Calculated properties

Crystal, Symmetry, Theory, Calculated minimum direct band gap [eV]
Cu3K3Mn2O10, Cm, r²SCAN+U, 1.66
LuTe4Tl2Y, I-42m, HSE06, 1.64
CdO4Y2, Fd-3m, HSE06, 4.11
Fe2CrO4 (chromium ferrite), Imma, r²SCAN+U, 1.72